Simulation summary

| compound | space group | functional | remark | result |
|---|---|---|---|---|
| ordered In₀.₅Al₀.₅N | Pmc2₁ | r2SCAN+rVV10 | - | Wulff shape flatness 1.029; mean specific surface energy of the Wulff polyhedron 2.19 J/m2; E_f of a 5 nm nanoparticle -0.650 eV/atom |
| RbNaTe₅ | Cm | r2SCAN+rVV10 | - | Wulff shape flatness 1.06 |
| Hg2TeS | R3m | r2SCAN+rVV10 | with most of the surface rearranged | Wulff shape flatness 1; percentage of total facet area from the dominant form in the equilibrium morphology 64 % |